Calculated properties

Q: What does HSE06 give for Na2ScSbS4 (P2/m)?
A: The conduction-band effective mass is 0.81 m_0.